Compound	Case	Theory	Remark	Isotropic hyperfine constant A_iso of ¹¹⁵In [MHz]	Principal value of A(¹¹⁵In) with the smallest magnitude [MHz]	Intermediate-magnitude principal value of the ¹¹⁵In hyperfine tensor [MHz]	¹¹⁵In HFCC (largest-magnitude principal component) [MHz]
InGaZnO4 in the amorphous state	In atom (neighbours O at 2.13, 2.17, 2.20 and 2.32 Å; nearest metal Zn at 2.97 Å; 2.26 Å from the defect) with the most spin in its sphere at an O vacancy (charge +1; the missing O was bonded to 2 In, 1 Ga and 1 Zn; nearest metals Zn at 2.2 Å, In at 2.3 Å, In at 2.3 Å, Ga at 2.5 Å and Zn at 3.3 Å)	LAK on r2SCAN geometries	not checked against measurements; a learned potential made the glass; the structure isn't a minimum in HSE06; it may ionize in a larger cell; the isotropic part lacks core polarization; this form is never the stable one in HSE06	4789	4704	4708	4956